crystal & space group & case & functional & density of states within about 0.2 eV of the Fermi level [states/eV per atom] \\
\hline
Ta5Cr & C2/m & uniaxial strain ε = -2% along [001] & TM & 1.215 \\